GdBiFe2O6 in R3, No. 146; r2SCAN; bulk modulus B: 136 GPa
Pd2Ag11Zn7 in P4/mmm, No. 123; PBEsol; bulk modulus B: 123 GPa